Computed values

Ba2Zn(PO4)2 (space group P21/c)
functional: an optimally tuned hybrid (PBE-based)
short-range HFX fraction αSR (tuned): 34.5 %
spread of the Wannier function used for tuning: 1.21 Å²

AgMg2AlSe4 (space group Pmn21)
functional: an optimally tuned hybrid (PBE-based)
short-range HFX fraction αSR (tuned): 38.3 %
spread of the Wannier function used for tuning: 2.52 Å²

SbO(AsO4) (space group P212121)
functional: an optimally tuned hybrid (PBE-based)
short-range HFX fraction αSR (tuned): 26.4 %
spread of the Wannier function used for tuning: 0.85 Å²

tetragonal thallium indium ditelluride
functional: an optimally tuned hybrid (PBE-based)
short-range HFX fraction αSR (tuned): 25.4 %
spread of the Wannier function used for tuning: 5.61 Å²

scheelite hafnium germanate
functional: an optimally tuned hybrid (PBE-based)
short-range HFX fraction αSR (tuned): 27.5 %
spread of the Wannier function used for tuning: 1.01 Å²

BiSbS3 (space group Pnma)
functional: an optimally tuned hybrid (PBE-based)
short-range HFX fraction αSR (tuned): 19.8 %
spread of the Wannier function used for tuning: 3.23 Å²

Ag2MgGeTe4 (space group I-42m)
functional: an optimally tuned hybrid (PBE-based)
short-range HFX fraction αSR (tuned): 32.1 %
spread of the Wannier function used for tuning: 3.12 Å²

ordered GaSe0.5S0.5 (space group P3m1)
functional: an optimally tuned hybrid (PBE-based)
short-range HFX fraction αSR (tuned): 33.3 %
spread of the Wannier function used for tuning: 4.42 Å²